Compound, Space group, Case, Method, Result
Ge2 Ni2 Sr1, I4/mmm, -, DFT-PBEsol, "DOS within ~0.2 eV of E_F 0.638 states/eV per atom; Drude plasma energy ħω_p averaged over directions 5.116 eV; intraband plasma frequency ω_p (E ∥ ab) 5.255 eV; ħω_p,c 4.826 eV; ρ × λ (directional average) 10.08 10⁻¹⁶ Ω m²; in-plane ρλ product 9.129 10⁻¹⁶ Ω m²"
Cs3 Pd2 Rb1 Te4, C2, at 2 GPa, DFT-PBEsol, mean atomic volume 33.8 Å^3/atom